Ga5Al3N8 (space group P3m1); DFT-PBE; direction-averaged hole mass mh (harmonic mean): 0.670 m0
RbV3Ge2O9 (space group P63/mmc, No. 194); DFT-r2SCAN; total magnetic moment per atom: 0.40 Bohr magnetons per atom
CdMgC2S6 (space group R-3, No. 148); DFT-PBE; average volume per atom: 19.8 Å^3/atom
Ni7Si4 (space group P-6m2); DFT-PBEsol; C33: 340.8 GPa; C44: 53.48 GPa; Poisson's ratio (Hill): 0.346; polycrystalline longitudinal sound velocity: 6.527 km/s; isotropic aggregate VS: 3.165 km/s; Debye temperature from elastic constants: 474.0 K
Cd6ZnSeTe6 (space group Cm, No. 8); PET-OMAD-S (machine-learned potential); average volume per atom: 32.4 Å^3/atom
PbSi3C2Ge2 (space group Cmm2, No. 35), uniaxially strained by -3% along [001]; DFT-r2SCAN; average volume per atom: 16.6 Å^3/atom
RuFeTe2Se2 (space group P2/m, No. 10), +1.5% equibiaxial strain in (100), other strain components zero; DFT-PBE (remark: doubtful); ⟨dNN⟩: 2.503 Å; d_min(Fe–first shell): 2.456 Å; maximum distance from Fe to its first-shell neighbors: 2.552 Å
WTi2V2C5 (space group R3m, No. 160), biaxial ε∥ = +0.8%, (0001) plane; DFT-PBE; a-axis lattice constant: 3.045 Å; length of lattice vector c: 36.88 Å; calculated density: 7.428 g/cc; ⟨dNN⟩: 2.135 Å; d_min(C–first shell): 2.082 Å; maximum distance from C to its first-shell neighbors: 2.183 Å
Cs2Zn3N2S (space group P6/mmm, No. 191); revPBE (remark: doubtful: it includes the strain energy of another functional's geometry); ΔEf: -0.11 eV per atom
SnSiO4 (space group Cmmm, No. 65), using the GeSiO4 cell parameters; WC; calculated direct band gap: 3.902 eV
cubic PbTiO3 (space group Pm-3m); DFT-PBEsol; calculated direct band gap: 1.605 eV
MgZnO2 (space group P-6m2, No. 187), biaxial ε∥ = -0.75%, (10-10) plane; rigid-ion Morse (force field); strain-induced change in total energy: 0.606 meV/atom; mean in-plane stress (negative in compression): -1.185 GPa